| formula | symmetry | case | theory | depth of the valence band maximum below the vacuum level in semilocal DFT [eV] | electron affinity (semilocal DFT) [eV] |
|---|---|---|---|---|---|
| monoclinic InNbMoO7 | P21/m, No. 11 | (10-1) slab | r²SCAN+rVV10 | 8.54 | 6.24 |